{"compound": "α-quartz SiO2", "space_group": "P3221", "system": "Sn on Si's site next to interstitial O, charge +2, C1 symmetry", "method": "HSE06 at r2SCAN's lattice", "bond length O-O (at the defect) [Å]": 1.201}
{"compound": "IGZO", "space_group": "P2/m", "system": "Al atom occupying a Zn lattice site adjacent to the O self-interstitial, Ga/Zn row ordering, q = +1, point group C1", "method": "RPBE at r2SCAN's lattice", "bond length O-O (at the defect) [Å]": 1.460, "mean distance from Al to 4 O neighbours (for the defect's Al) [Å]": 1.831}
{"compound": "bixbyite indium(III) oxide", "system": "Zr atom occupying an In lattice site adjacent to the O self-interstitial, charge state +1, C1 symmetry", "method": "r²SCAN", "bond length O-O (at the defect) [Å]": 1.472, "net spin moment [μB]": 0}
{"compound": "monoclinic gallium(III) oxide", "system": "O self-interstitial, charge state 0, 3-fold coordinated O site, C1 symmetry", "method": "r²SCAN", "bond length O-O (at the defect) [Å]": 1.445, "net spin moment [μB]": 0}
{"compound": "hydroxylated m-HfO2(-111) slab with 2.3 singly coordinated and 2.3 bridge-bonded OH groups per nm² of surface", "system": "surface O atom (bonded to O and 3 Hf; 2.2 Å below the adsorbate-free surface's top heavy atom; one of 2 alike) beside reacted ClF3 (split into ClF2 (on Hf) and F (on Hf)), adsorbate coverage of 0.76 per nm²", "method": "r2SCAN+rVV10", "remark": "other products may be lower", "bond length O-O [Å]": 1.48, "shortest bond length O-Hf [Å]": 2.18, "longest bond length O-Hf [Å]": 2.61}